According to PBEsol (partly with r2SCAN force constants) + T-matrix, Sn at the P position (Sn_P) in B3 aluminium phosphide (charge -1) (remark: not checked against measurements; the defect's scattering is probably a little low; a weak resonance can come from the cell's size) has a phonon-scattering resonance frequency f_res of 2.1 THz.

According to HSE, tetragonal (P42/nmc) ZrO2 co-doped with Y on 6.25% and Ge on 3.12% of the cation sites, with compensating vacancies on 1.56% of the O sites (stress-free, one quasi-random Zr29Y2GeO63 cell) (remark: not checked against measurements) has a calculated E_gap (counting any defect levels) of 5.72 eV.

According to RPBE//r2SCAN+rVV10, the reaction H2 → H* + H* (dissociative adsorption) on pristine TiN(100) surface (1.16 nm² cell) (remark: not checked against measurements) has a reaction energy ΔE, separated reactants → product of 0.96 eV and an E_rxn at the most stable site found (product vs. separated reactants) of 0.80 eV.

According to ωB97M-V//ωB97X-D3(BJ), the gas-phase dissociation TiCpCl⁻ → TiCp + Cl⁻ (remark: not checked against measurements; a ground state's spin is unsure) has an E_diss at 0 K of 2.43 eV.

At the RPBE//r2SCAN+rVV10 level, the reaction Hf* + SiCl4(g) → [1 Si in Hf's place]* + HfCl4(g) at a top Hf atom (originally bonded to 6 O) on uncovered monoclinic HfO2 (-111) (1.31 nm² cell) (remark: not checked against measurements) shows a reaction energy for the conversion step of 0.53 eV.

According to rev-vdW-DF2, a cluster of 3 Ni atoms on the clean β-Si3N4(0001) surface (lowest form found, unreacted with the surface) (remark: the same calculation in r2SCAN+rVV10 missed its lab check; the program warned about an electronic state; a cluster changed between flat and heaped in this method; its magnetic state differs between methods; the surface is metastable, as it has a lower form) has a cohesive energy per atom of the adsorbed cluster, including its bonding to the surface, vs. free atoms (positive = bound) of 4.59 eV.

According to r2SCAN+rVV10 with PBEsol's Born charges and ε∞, TiO2:Ba,F (rutile, 1 Ba_Ti + 2 F_O in 8 f.u.) (lowest arrangement found, stress-free, space group Imm2, the ideal rutile cell's axes a ≤ b, single domain at 0 K and fixed strain) (remark: this method missed its lab check; the rutile cell is partly reconstructed; undoped rutile TiO2 comes out much too soft) has a smallest principal value of the zero-frequency dielectric tensor of 13.1, a median eigenvalue of the static permittivity tensor ε_s of 28.3 and a largest principal component of the total (electronic + ionic) static dielectric tensor of 50.9.

At the GGA-PBEsol level, t-phase ZrO2 (P42/nmc) with 3.12% Ca (cation-site basis) and 1.56% compensating O vacancies (O-site basis) (clamped to the polar phase's (001) plane at 0% biaxial strain, in its own lowest orientation, one quasi-random Zr31CaO63 cell) (remark: the same calculation in r2SCAN+rVV10 missed its lab check) shows a total energy difference with respect to the Pca2_1 ferroelectric film of 22.0 meV per formula unit.